- HgCd2Se3 (R3), Mg_Cd (site 2 of 2), substitution level 1/8: DFT (r2SCAN) substitution energy -1.4 eV
- RuAsSe (P2_1), Ge_As (site 1 of 2), substitution level 1/12: hybrid DFT (HSE06) (remark: doubtful: it includes the strain energy of another functional's geometry) substitution energy 1.3 eV
- SnZnTl2Se4 (I-42m), Bi_Zn, substitution level 1/4: vdW-DF-cx (remark: doubtful: it includes the strain energy of another functional's geometry) substitution energy 1.6 eV
- Ta4SrO11 (P6_322), Cu_Ta (site 1 of 2), substitution level 1/8: DFT (r2SCAN) substitution energy 13.1 eV